We ran PBEsol with a finer k-mesh on r2SCAN+rVV10 geometries on a zero-bias junction of FE Hf$_{0.5}$Zr$_{0.5}$O$_2$(001) (Pca2_1) with Ti-terminated TiN(111) on both sides (8 cation planes thick, ordered alloy, rock-salt TiN strained to fit the film, abrupt single-domain model, polarization counted from cubic fluorite, with 1/6 O removed for each outermost cation at its top interface, polarized away from the top interface) (remark: not checked against measurements; the film became distorted at an interface; the reference film became distorted at an interface; includes any change in the interface's reconstruction) and found that its uncorrected ΔE$_{red}$ (stoichiometric → reduced interface, vs. O$_2$ at 0 K) is 5.51 eV per O removed. When the reaction O-H* + SiMe3(NMe2) → O-SiMe3* + HNMe2 (SiMe3(NMe2) = (dimethylamino)trimethylsilane) on amorphous SiO$_2$ film surface with an areal OH density of 4.1/nm² (surface cell area 1.45 nm²) is calculated with optB88-vdW//r2SCAN+rVV10 (remark: not checked against measurements; one patch of a glass that a learned potential made; the slab has a lower form), the ΔE$_{rxn}$ (separated reactants → adsorbed products) is -1.66 eV, the ΔE$_r$ for non-interacting reactants going to non-interacting products is -0.97 eV, the reaction energy including product desorption, relative to the separated reactants, with the surface annealed is -1.09 eV and the desorption energy of the gaseous by-product is 0.69 eV. We ran LAK on r2SCAN geometries on an O atom (bonded to 2 In and 2 Zn; 2.34 Å from the defect) at an O vacancy holding two H (charge 0; as two H on metals; the missing O was bonded to 3 In and 1 Zn; nearest metals In at 2.1 Å, Zn at 2.3 Å, In at 2.5 Å, In at 2.6 Å and Zn at 3.4 Å) in amorphous phase of In-Ga-Zn-O with 1:1:2 cation stoichiometry (remark: such values missed their lab check; a learned potential made the glass; includes a lasting rearrangement of the glass) and found that its NQCC C_Q for ¹⁷O is 2.56 MHz. When the etch reaction ScF3(s) + pyridine(g) → ScF3(py)(g) (py = pyridine) of bulk solid phase of ScF$_3$ (Pm-3m) is calculated with RPBE//r2SCAN+rVV10 (remark: only r2SCAN+rVV10 has a lab check's verdict), the total reaction energy per atom removed is 1.23 eV. When an isolated pair of neutral Mg and Rb atoms (lowest electronic state found, positive if the Rb end is positive) is calculated with scalar-relativistic r2SCAN, the dipole moment μ at an interatomic distance of 1.1 Å is 5.35 D, the dipole moment μ at an interatomic distance of 1.2 Å is 5.68 D, the dipole moment μ at an interatomic distance of 1.3 Å is 5.90 D, the dipole moment μ at an interatomic distance of 1.4 Å is 6.06 D, the dipole moment μ at an interatomic distance of 1.5 Å is 6.19 D and the dipole moment μ at an interatomic distance of 1.6 Å is 6.34 D. When a C atom (in C6H18HfN3; bonded to 3 H and N; C-N 1.45 Å; one of 5 alike) of the adsorbed product of the step O-H* + Hf(NMe2)4 → O-Hf(NMe2)3* + HNMe2 on am-InGaZnO$_4$ with a surface OH concentration of 6.9 per nm² (θ = 0.86 nm⁻²) is calculated with r2SCAN ΔSCF on r2SCAN+rVV10 geometries (remark: its lab check passed, but had no case like this; one small patch, and a learned potential made the glass; the surface is metastable, as it has a lower form; the product may have lower forms), the carbon 1s ionisation energy referred to the adsorbate-free surface's vacuum level after calibration against a single measured line is 289.98 eV. We ran transition-state theory on ωB97M(2)//PBE0-D3(BJ) on the gas-phase reaction Rh(allyl)(C2H4)2 + NH3 → Rh(NH2)(C2H4)2 + propene (remark: not checked against measurements; the saddle lies below the separated products; the barrier from the reactants' complex may be much higher) and found that its base-10 logarithm of the per-molecule reaction rate in s⁻¹ at 200 °C and p(co-reactant) = 100 Pa is -8.9, its base-10 logarithm of the per-molecule reaction rate in s⁻¹ at 300 °C and p(co-reactant) = 100 Pa is -7.0 and its base-10 logarithm of the per-molecule reaction rate in s⁻¹ at 400 °C and p(co-reactant) = 100 Pa is -5.6. When an O atom (of a hydroxyl; neighbours In at 2.20 Å (which has 5 O), In at 2.21 Å (5 O), In at 2.62 Å (6 O); H at 0.995 Å; 1.0 Å from the defect) at interstitial H (charge +1; as a hydroxyl; nearest metals In at 2.6 Å, In at 2.7 Å, In at 2.8 Å, In at 2.9 Å and In at 3.1 Å) in amorphous form of In$_2$O$_3$ is calculated with LAK on r2SCAN geometries (remark: such values missed their lab check; a learned potential made the glass), the NQCC C_Q for ¹⁷O is 4.98 MHz and the electric-field-gradient (EFG) asymmetry η is 0.86. When Mn migration by the vacancy mechanism in θ-TaN (P-6m2) (path: the lowest for long-range travel within one plane, on Ta's site, paired with a vacancy of Ta) is calculated with r2SCAN meta-GGA (remark: not checked against measurements), the E$_m$ is 3.12 eV, the migration volume (positive if pressure raises the barrier) is 3.1 Å3, the dE_m/dε for in-plane biaxial strain, (001) plane (ε > 0 in tension) is -176 meV/%, the minimum strain derivative of the migration barrier over orientations, uniaxial stress along [100] (tensile strain positive) is -105 meV/% and the maximum strain derivative of the migration barrier over orientations, uniaxial stress along [100] (tensile strain positive) is 24 meV/%. When gaseous SiH(vinyl) (name: hydrido(vinyl)silicon) is calculated with ωB97M-V//ωB97X-D3(BJ), the weight of Si-centered 3p orbitals in the relaxed anion's excess-electron orbital is 77 %, the weight of C-centered 2p orbitals in the relaxed anion's excess-electron orbital is 22 % and the rms radius of the added electron's orbital at the anion equilibrium geometry is 2.2 Å. We ran RPBE ΔSCF on r2SCAN+rVV10 geometries on a surface Rh atom (bonded to 9 Rh, and to C and Mg of the adsorbate; 0.2 Å above the adsorbate-free surface's top heavy atom) beside intact adsorbed MgCp2 on Rh(111) (clean surface) (θ = 1.01 nm⁻²) (remark: its lab check passed, but had no case like this; partly dissociated, with a bond stretched by over 18%; at best metastable, as a reacted form is lower) and found that its Rh 3d5/2 BE (vs. E$_F$, one-point calibration to experiment) is 306.90 eV and its Rh 3d5/2 BE shift from the substrate signal is -0.32 eV. When gaseous ReOCl⁺ (quartet, cation of: chlorooxorhenium) is calculated with ωB97X-D3(BJ), the charge on the Re atom from Hirshfeld population analysis (HPA) is 1.00 e, the charge on the O atom from Hirshfeld population analysis (HPA) is -0.10 e, the charge on the Cl atom from Hirshfeld population analysis (HPA) is 0.10 e, the integrated spin density on the Re atom (Hirshfeld partitioning) is 2.83, the integrated spin density on the O atom (Hirshfeld partitioning) is 0.02 and the integrated spin density on the Cl atom (Hirshfeld partitioning) is 0.14.